DFT results

formula, symmetry, case, method, remark, result
eta-MgZn₂, #194, r2SCAN structure, HSE06 + Boltzmann transport with a constant relaxation time, the same calculation in r2SCAN missed its lab check on Hall coefficients for a constant mean free path; a component's sign depends on the scattering that is assumed, "low-field Hall coefficient R0 for H ∥ a at T = 295 K 8.67 ×10⁻¹⁰ m³/C; ordinary weak-field Hall coefficient at 295 K with the field along the c axis (negative for electron-like carriers) 3.41 ×10⁻¹⁰ m³/C; ordinary RH at 295 K (low-field limit, directional average, negative if electron-like) 6.92 ×10⁻¹⁰ m³/C"
L12 scandium trialuminide, -, r2SCAN structure, HSE06 + Boltzmann transport with a constant mean free path, the same calculation in r2SCAN missed its lab check, weak-field ordinary Hall coefficient at 295 K -0.301 ×10⁻¹⁰ m³/C